Computed values

crystal & symmetry & system & method & remark & result & lab value \\
\hline
SnGeC4 & P3m1 & - & PET-OMAD-S (machine-learned potential) & without LO-TO splitting & ω$_{max}$(Γ) 1215 cm-1 & - \\
Pd$_3$TeSe$_5$ & P3m1 & - & HSE06+D3(BJ) & - & calculated electronic band gap 0.00 eV & - \\
Rb2LiScF6 & Fm-3m & - & HSE06 & - & calculated minimum direct energy gap 9.387 eV & - \\
LiAuS & Cmcm & - & r2SCAN & doubtful: it relaxed to a cell whose proportions differ from the given one's by over 8% & average electron effective mass 0.40 m_e & - \\
rutile tin dioxide & P4$_2$/mnm & - & PBEsol & without LO-TO splitting & ω$_{max}$(Γ) 733 cm-1 & highest zone-centre phonon 776 cm⁻¹ (rutile, B2g Raman) \\
TaHfInC & P-3m1 & - & MACE-MPA-0 (machine-learned potential) & - & ΔE$_f$ -0.58 eV/atom & - \\
K$_3$Sc$_3$Te$_5$Se & Cm & - & r²SCAN+D3(BJ)-ATM & doubtful & average electron effective mass 0.69 m_e & - \\
Ca$_2$Rh$_3$Pt$_2$B$_4$ & Fmmm & - & PBEsol & - & ΔE$_f$ -0.59 eV/atom & - \\
ordered Hg$_{0.5}$Zn$_{0.5}$Se$_{0.5}$S$_{0.5}$ & Cc & -1.2% uniaxial strain along [010] & HSE06 & - & a 8.230 Å; unit-cell parameter b 8.131 Å; lattice parameter c 7.076 Å; ρ$_{calc}$ 6.460 g/cc; average nearest-neighbour interatomic distance 2.434 Å; shortest Hg nearest-neighbour distance 2.562 Å & - \\
Mg$_2$CoZn$_2$In & C2/m & - & PBEsol+DMFT & - & long-time d-shell moment in the paramagnet (maximum over sites) 0.269 μB; largest unscreened (instantaneous) d-shell local moment 1.357 μB; quasiparticle mass enhancement factor m*/m$_b$ 1.408 & - \\
Ti$_4$CuAl$_3$ & P3m1 & - & r2SCAN & - & ΔE$_f$ -0.10 eV/atom & - \\
CdHgS2 & I-42d & - & HSE06 & - & calculated electronic band gap 1.23 eV & - \\
NbMoRh2Pt2Zn2 & C222 & - & r2SCAN & without LO-TO splitting & ω$_{max}$(Γ) 252 cm-1 & - \\
ScPOTeSe$_2$ & P1 & on the lattice of AlPOTeSe2 & DD-RSH-CAM & - & calculated minimum direct energy gap 2.187 eV & - \\
Ba$_2$IrO$_4$ & I4/mmm & -1.5% uniaxial strain along [110] & optB88-vdW & - & volume per atom 15.8 Å^3/atom & - \\
Sr2Pt3Ge & R-3m & - & PBEsol & - & lowest zone-centre optic mode frequency (negative when imaginary) 79.37 cm-1 & - \\